Calculated properties

When the reaction Si-N + HCl → Si-Cl + H-N of one molecule with one Si-N bond in amorphous hydrogenated silicon-rich nitride (SiN:H) with 13 atomic percent hydrogen (simulation cell Si52N56H16) (at one 1.78 Å bond picked for a low transition state, with the attacked Si bonded to 3 N and 1 Si, and the leaving N to 3 Si at angles of 103° and 113° to the bond, with the molecule beside it, before it reacts) is calculated with r2SCAN+rVV10 (remark: the glass is a bond-switching model), the distance of the departing nitrogen atom from the attacked silicon atom is 1.79 Å, the Si(attacked)–Cl(molecule) distance is 3.61 Å, the separation of the migrating hydrogen from the molecule-derived chlorine is 1.30 Å and the leaving N–transferred H separation is 2.11 Å.